Simulation summary

| Compound | Space group | System | Method | Remark | Result |
|---|---|---|---|---|---|
| orthorhombic WNi2 | Immm | - | r2SCAN meta-GGA | - | density of states within about 0.4 eV of the Fermi energy 0.573 states/eV per atom |
| trigonal W2MoSiC4 | P3m1 | Ge-on-C substitution (Ge_{C}) (next to 3 Mo and 1 W), 1 in 16 | AM05 | - | density of states within about 0.4 eV of the Fermi energy 0.467 states/eV per atom |
| tetragonal Ta3B2 | P4/mbm | In-on-Ta substitution (In_{Ta}) (12-fold site), 1 in 18 | DFT (PBEsol) | - | density of states within about 0.4 eV of the Fermi energy 0.300 states/eV per atom |
| tetragonal ordered Mn3Si0.5Ge0.5 | P4/mmm | - | r2SCAN+rVV10 | doubtful: the cells may be in different spin or electronic states, so their differences needn't come from the stated change | density of states within about 0.4 eV of the Fermi energy 0.622 states/eV per atom; spin polarisation in the vicinity of the Fermi level 32.09 %; largest single-site spin moment (m_max) 3.204 Bohr magnetons; enthalpy of mixing ΔH_mix from the Fm-3m end members Mn3Ge and Mn3Si -9.750 meV atom⁻¹ |
| Ba2AuAg3Sn4 | P-4m2 | neutral Ag vacancy (5-fold site), 30-atom cell | r2SCAN+SOC | - | density of states within about 0.4 eV of the Fermi energy 0.474 states/eV per atom |
| Pt3S2Se2Te2 | C2/m | neutral Se-on-Te antisite, 27-atom cell | HSE06+D3(BJ) | - | density of states within about 0.4 eV of the Fermi energy 0.142 states/eV per atom |
| NaZr2AsTe2 | R-3m | Ta substituting for Zr, 1 in 8 | r2SCAN meta-GGA | - | density of states within about 0.4 eV of the Fermi energy 0.276 states/eV per atom |
| monoclinic Y6In5Ga | C2/m | neutral Y antisite on the In site (Y_{In}) (site 2 of 3), 36-atom cell | r2SCAN meta-GGA | - | density of states within about 0.4 eV of the Fermi energy 0.654 states/eV per atom |
| orthorhombic Mo5B3 | Fmmm | S-on-B substitution (S_{B}) (10-fold site), 1 in 12 | HSE06 hybrid DFT | - | density of states within about 0.4 eV of the Fermi energy 0.439 states/eV per atom |
| YRh2NiB | P2/m | Ga substituting for B, 1 in 6 | r2SCAN meta-GGA | - | density of states within about 0.4 eV of the Fermi energy 0.163 states/eV per atom |
| monoclinic YAsO | Cm | Cl-on-O substitution (Cl_{O}), 1 in 10 | r2SCAN meta-GGA | - | density of states within about 0.4 eV of the Fermi energy 0.144 states/eV per atom |
| monoclinic Ta3Nb5As3P5 | Cm | neutral interstitial H (H_{i}), 32-atom cell | DFT (PBEsol) | - | density of states within about 0.4 eV of the Fermi energy 0.260 states/eV per atom |
| A15 Mo3Sn | Pm-3n | Ge-on-Mo substitution (Ge_{Mo}), 1 in 24 | r2SCAN meta-GGA | - | density of states within about 0.4 eV of the Fermi energy 0.571 states/eV per atom |
| orthorhombic NiBiTe | Pmn21 | Al-on-Ni substitution (Al_{Ni}), 1 in 8 | r2SCAN+rVV10 | - | density of states within about 0.4 eV of the Fermi energy 0.459 states/eV per atom |
| Zr3Ni4Si4 | Immm | - | r2SCAN meta-GGA | - | density of states within about 0.4 eV of the Fermi energy 0.378 states/eV per atom |
| Sc2Ge | P4/nmm | - | HSE06 hybrid DFT | - | density of states within about 0.4 eV of the Fermi energy 0.393 states/eV per atom |
| tetragonal Ca3HfPd4 | P4/mmm | Ti-on-Hf substitution (Ti_{Hf}), 1 in 4 | BEEF-vdW | - | density of states within about 0.4 eV of the Fermi energy 0.546 states/eV per atom |
| Ca2Pt3AlSi4 | C222 | - | r2SCAN meta-GGA | - | density of states within about 0.4 eV of the Fermi energy 0.331 states/eV per atom |
| rhombohedral Ba8Rh3Ag | R-3m | neutral Ba vacancy (V_{Ba}) (next to 3 Rh), 24-atom cell | DFT (PBEsol) | - | density of states within about 0.4 eV of the Fermi energy 0.683 states/eV per atom |
| Fe4Co2Pt5Ni5 | Amm2 | neutral Ni-on-Co antisite (next to 4 Fe and 8 Ni), 32-atom cell | DFT (PBEsol) | - | density of states within about 0.4 eV of the Fermi energy 0.904 states/eV per atom; spin polarisation in the vicinity of the Fermi level -50.58 %; total magnetic moment per cell 39.54 Bohr magnetons; largest single-site spin moment (m_max) 3.022 Bohr magnetons |
| tetragonal Co4NiSi10 | I4/mmm | - | v2-sregTM | - | density of states within about 0.4 eV of the Fermi energy 0.292 states/eV per atom |
| tetragonal Zr2PdNi3In2 | P-4m2 | neutral Zr antisite on the In site (Zr_{In}), 32-atom cell | optB88-vdW | - | density of states within about 0.4 eV of the Fermi energy 0.687 states/eV per atom |
| Zr2Pt2GaAl | P-6m2 | - | r2SCAN+rVV10+SOC | - | density of states within about 0.4 eV of the Fermi energy 0.626 states/eV per atom |
| trigonal ScPdP | P31m | - | r2SCAN meta-GGA | - | density of states within about 0.4 eV of the Fermi energy 0.203 states/eV per atom |
| monoclinic tungsten diphosphide | - | - | HSE06 hybrid DFT | - | density of states within about 0.4 eV of the Fermi energy 0.207 states/eV per atom |
| Sc4PdIn3 | P4/mmm | W substituting for Sc (12-fold site), 12.5% W | DFT (PBEsol) | - | density of states within about 0.4 eV of the Fermi energy 0.824 states/eV per atom |
| rhombohedral Ag2NiO2 | R-3m | - | r2SCAN meta-GGA | - | density of states within about 0.4 eV of the Fermi energy 0.362 states/eV per atom; largest single-site spin moment (m_max) 0.820 Bohr magnetons |
| orthorhombic IrNi6Ag5 | Immm | - | optPBE-vdW | - | density of states within about 0.4 eV of the Fermi energy 1.287 states/eV per atom; spin polarisation in the vicinity of the Fermi level -20.27 %; largest single-site spin moment (m_max) 0.377 Bohr magnetons |
| tetragonal RhNi3Pd2 | P4/mmm | - | BEEF-vdW | - | density of states within about 0.4 eV of the Fermi energy 1.439 states/eV per atom; spin polarisation in the vicinity of the Fermi level -40.93 %; largest single-site spin moment (m_max) 0.810 Bohr magnetons |
| orthorhombic Ba2Ir3AgSn4 | C222 | Pb-on-Sn substitution (Pb_{Sn}) (site 1 of 3), 1 in 12 | r2SCAN+SOC | - | density of states within about 0.4 eV of the Fermi energy 0.655 states/eV per atom |
| tetragonal Hf3Si2 | P4/mbm | Pd-on-Si substitution (Pd_{Si}), 6.25% Pd | DFT (PBEsol) | - | density of states within about 0.4 eV of the Fermi energy 0.680 states/eV per atom |
| rock-salt zirconium carbide | - | Br-on-C substitution (Br_{C}), 1 in 16 | r2SCAN meta-GGA | - | density of states within about 0.4 eV of the Fermi energy 0.211 states/eV per atom |